* Co3InN (space group No. 221), cadmium substituting for indium (Cd_In), 1/7 substitution: DFT (r2SCAN) a 3.822 Å, average bond length at the dopant site (12 nearest neighbors) 2.722 Å, relative change in mean atomic volume 0.041 %
* Sc4Zn (space group No. 139), gallium substituting for zinc (Ga_Zn), 1/5 substitution: DFT (r2SCAN) a 3.274 Å, lattice parameter c 21.09 Å, average bond length at the dopant site (8 nearest neighbors) 2.882 Å, relative change in mean atomic volume -0.017 %